r²SCAN+rVV10 predicts that the Tb(10-10)/hexagonal Si3N4(10-10) interface has a shortest distance across of 2.22 Å and an interface dipole of -1.81 eV.

r²SCAN+rVV10 gives the NbSe2(0001)/hexagonal BN(0001) interface a shortest distance across of 3.37 Å and an interface dipole of 0.250 eV.

r²SCAN+rVV10 gives the cubic C(111)/monoclinic Ga2O3(100) interface a shortest distance across of 1.42 Å.

r²SCAN+rVV10 gives P63/mmc Nb2AlC(0001) on Fm-3m LiF(100), fit 2 a shortest distance across of 2.50 Å and an interface dipole of 2.85 eV.

r²SCAN+rVV10 predicts that the hexagonal C(0001)/TiO2(101) (I41/amd) interface has a shortest distance across of 2.96 Å and an interface dipole of -1.01 eV.

r²SCAN+rVV10 predicts that the Ru(0001)/Rb2PtCl6(111) interface has a shortest distance across of 2.46 Å and an interface dipole of -0.289 eV.

r²SCAN+rVV10 predicts that the TaSi2(10-10)/SrTiO3(110) interface has a shortest distance across of 1.70 Å and an interface dipole of -0.0657 eV.

r²SCAN+rVV10 predicts that the PtSe2(0001)/Ba2PbO4(101) interface has a shortest distance across of 1.85 Å and an interface dipole of 1.73 eV.